We ran HSE06 ΔSCF on r2SCAN geometries on a zinc divacancy in zinc-blende ZnS (charge -2, atom: Zn with 3 S at 2.25 to 2.28 Å, 4.1 Å from the defect) (remark: such values missed their lab check, which had only other elements) and found that its core-level Zn 2p binding-energy shift (relative to the perfect crystal) is 0.25 eV.